Q: What does r2SCAN give for Ga4PN2Sb in Pm?
A: The volume is 16.7 Å³ per atom.